Calculated properties

With detailed balance with unit sticking on RPBE//rev-vdW-DF2, we obtain for C₂H₄ adsorbed on the Si/Ti-terminated Ti₅Si₃(0001) surface (remark: the same calculation in rev-vdW-DF2 missed its lab check on binding energies; its magnetic state may differ from rev-vdW-DF2's; the program warned about an electronic state) a log10 k_des (s⁻¹) at 200 °C of 5.8, a log10 k_des (s⁻¹) at 300 °C of 7.7 and a log10 k_des (s⁻¹) at 400 °C of 9.1.

Calculations on an O atom (bonded to 1 H at 0.96 Å and 3 Hf at 2.18 to 2.28 Å; bonded to the added H; 4.5 Å into the monoclinic HfO2 from the interface) at interstitial H (charge +1; 4.8 Å into the monoclinic HfO2 from the interface) in a stack of monoclinic HfO2(001) on amorphous SiO2 with PBEsol ΔSCF on HSE06 geometries (remark: atoms' shifts narrowly missed their lab check; one small model of the interface) yield a defect-induced shift in the O 1s binding energy of the same atom of 2.30 eV, an initial-state O 1s binding energy shift relative to the same atom in the defect-free structure of 1.58 eV and a final-state (screening) contribution to the O 1s binding energy shift relative to the same atom in the defect-free structure of 0.72 eV.